Computed values

amorphous phase of In-Ga-Zn-O with 1:4:1 cation stoichiometry, Ga atom (bonded to 4 O; 3.09 Å from the defect) at an O vacancy holding one H (charge +1; as H on metal; the missing O was bonded to 1 In, 1 Ga and 2 Zn; nearest metals Zn at 1.9 Å, Zn at 1.9 Å, In at 2.2 Å, Ga at 2.5 Å and Ga at 3.6 Å); LAK on r2SCAN geometries (remark: such values missed their lab check; a learned potential made the glass); ⁷¹Ga quadrupolar coupling constant C_Q: 11.7 MHz
amorphous ternary oxide containing gallium and zinc in a mole ratio of 2 to 1, Ga atom (bonded to 5 O; 3.58 Å from the defect) at interstitial H (charge -1; as H on metal; nearest metals Ga at 1.5 Å, Ga at 3.3 Å, Zn at 3.3 Å, Ga at 3.3 Å and Ga at 3.4 Å); HSE06 on r2SCAN geometries (remark: such values missed their lab check; a learned potential made the glass; usually not the lowest form at this charge; includes a lasting rearrangement of the glass); ⁷¹Ga quadrupolar coupling constant C_Q: 14.5 MHz
amorphous ternary oxide containing indium and gallium in a mole ratio of 1 to 5, Ga atom (bonded to 4 O; 3.36 Å from the defect) at an O vacancy (charge +2; the missing O was bonded to 3 Ga; nearest metals Ga at 2.0 Å, Ga at 2.0 Å, Ga at 2.3 Å, Ga at 2.8 Å and Ga at 3.0 Å); LAK on r2SCAN geometries (remark: such values missed their lab check; a learned potential made the glass); ⁷¹Ga quadrupolar coupling constant C_Q: -15.7 MHz
amorphous In-Ga oxide (In:Ga = 1:2), Ga atom (bonded to 4 O; 3.50 Å from the defect) at interstitial H (charge -1; as H on metal; nearest metals Ga at 1.5 Å, In at 2.7 Å, Ga at 2.8 Å, Ga at 3.5 Å and Ga at 3.6 Å); DFT-r2SCAN (remark: such values missed their lab check; a learned potential made the glass; usually not the lowest form at this charge; includes a lasting rearrangement of the glass); ⁷¹Ga quadrupolar coupling constant C_Q: -21.0 MHz; η (EFG): 0.56
amorphous ternary oxide containing gallium and zinc in a mole ratio of 5 to 1, Ga atom (bonded to 4 O; to 5 O without the defect; 2.71 Å from the defect) at interstitial H (charge -1; as H on metal; nearest metals Ga at 1.6 Å, Ga at 2.6 Å, Ga at 2.7 Å, Ga at 2.8 Å and Zn at 2.9 Å); DFT-r2SCAN (remark: such values missed their lab check; a learned potential made the glass; usually not the lowest form at this charge); ⁷¹Ga quadrupolar coupling constant C_Q: 20.1 MHz; η (EFG): 0.09
amorphous Ga2O3, Ga atom (bonded to 4 O; 3.07 Å from the defect) at an O vacancy holding one H (charge +1; as H on metal; the missing O was bonded to 3 Ga; nearest metals Ga at 2.0 Å, Ga at 2.0 Å, Ga at 2.2 Å, Ga at 3.1 Å and Ga at 3.3 Å); DFT-r2SCAN (remark: such values missed their lab check; a learned potential made the glass); ⁷¹Ga quadrupolar coupling constant C_Q: -18.9 MHz; η (EFG): 0.87